Simulation summary

[r2SCAN meta-GGA] Al₃CuNi(11-20) surface [No. 164], slab thickness = 6.1 Å: work function φ = 4.8 eV
[AM05] ruthenia (RuO₂) [No. 136], (1 0 0) surface, slab thickness = 4.5 Å: work function φ = 5.3 eV [observed: RuO2 (tetragonal, P42/mnm): work function 5.2 eV]
[GGA-PBEsol] WNbO₄(1 0 0) surface [No. 65], slab thickness = 14.0 Å: work function φ = 4.8 eV
[DFT-LDA] FeNi(1 1 0) surface [No. 129], slab thickness = 7.0 Å: work function φ = 4.5 eV
[rSCAN] WGeSi, thin (110)-oriented layer, thickness ~12 Å, Pt replacing the outermost Ge atoms: work function φ = 5.0 eV
[r2SCAN meta-GGA] ordered HfTa₀.₅Nb₀.₅C₂(0 1 0) surface [No. 12], slab thickness = 6.4 Å: work function φ = 3.7 eV
[rev-vdW-DF2] GeSb₂Se₂Te₂ [No. 160], freestanding sheet, 2 monolayers (remark: doubtful): work function φ = 4.1 eV
[GGA-PBE] columbium carbide (NbC), thin (001)-oriented layer, thickness ~11 Å, Hf replacing the outermost Nb atoms: work function φ = 3.3 eV
[GGA-PBE] NiRu(10-10) surface [No. 166], slab thickness = 4.5 Å: work function φ = 4.7 eV
[GGA-PBE] ordered FeS₀.₅Se₀.₅ [No. 99], freestanding sheet, number of layers: 1 (remark: doubtful): work function φ = 4.3 eV
[revPBE] NbP [I41md], (110) surface, 5.9 Å film: work function φ = 3.7 eV
[vdW-DF-C09] TiTaO₄(0 1 0) surface [No. 65], slab thickness = 6.8 Å: work function φ = 4.1 eV